Crystal & Symmetry & System & Functional & Magnetic moment per atom [μB/atom] \\
\hline
tetragonal MnFe₂Pt₂Co & P4/mmm & - & revTPSS & 2.08 \\
CsScMnI6 & P312 & +3% biaxial strain in the (0001) plane & B1WC & 0.56 \\
trigonal Ti₂TaV₃C₄ & P3̄m1 & at a pressure of 16 GPa & DFT (PBEsol) & 0.14 \\
Fe5Co2Sn & I4/mmm & - & MS-B86bl & 2.14 \\